- orthorhombic ScAl (Cmcm, no. 63): DFT-PBE formation energy per atom -0.41 eV/atom
- tetragonal LaTaO₄ (I4₁/a, no. 88): DFT-PBE formation energy per atom -3.23 eV/atom
- orthorhombic TlLaThS₄ (I2₁2₁2₁, no. 24): r²SCAN+rVV10 formation energy per atom -1.94 eV/atom
- monoclinic PaN₂ (C2/m, no. 12): DFT-r2SCAN formation energy per atom -1.68 eV/atom
- tetragonal Cu₂Ni₂MnF₁₀ (P4₂/mnm, no. 136): DFT-HSE06 formation energy per atom -2.30 eV/atom
- cubic ScPdCuGa (F4̄3m, no. 216): DFT-r2SCAN formation energy per atom -0.62 eV/atom
- triclinic Cs₃NiO₂(O₂) (P1̄, no. 2): r²SCAN+U formation energy per atom -1.19 eV/atom
- AgAuF6 (R-3): DFT-r2SCAN formation energy per atom -1.20 eV/atom
- orthorhombic Ni₂Se₂BrCl (Pmm2, no. 25): r²SCAN+rVV10 formation energy per atom -0.52 eV/atom
- tetragonal Sc₂OSe (P4/mmm, no. 123): DFT-PBE formation energy per atom -2.06 eV/atom
- cubic CsRbNb₂Cl₆ (Fm3̄m, no. 225): r²SCAN+rVV10 formation energy per atom -1.69 eV/atom
- rhombohedral Th₂Co₁₅Ni₂ (R3̄m, no. 166): DFT-r2SCAN formation energy per atom -0.07 eV/atom